* CaCdPF in P4/nmm: PET-MAD-S 1.6 (machine-learned potential) atomic volume 18.5 Å³/atom